| compound | symmetry | case | functional | remark | average phonon-defect scattering rate at 2 THz [ns⁻¹] | average phonon-defect scattering rate at 3 THz [ns⁻¹] | average phonon-defect scattering rate at 4 THz [ns⁻¹] | average phonon-defect scattering rate at 6 THz [ns⁻¹] | average phonon-defect scattering rate at 8 THz [ns⁻¹] | average phonon-defect scattering rate at 12 THz [ns⁻¹] |
|---|---|---|---|---|---|---|---|---|---|---|
| 3C-SiC | F-43m, no. 216 | N interstitial defect, charge state q = 0, spin S = 1/2, defect density 1×10²⁰ cm⁻³ | r²SCAN + T-matrix and Boltzmann transport | this method missed its lab check; leaves out scattering by the defect's spin or reorientation | 0.32 | 2.2 | 14 | 130 | 120 | 75 |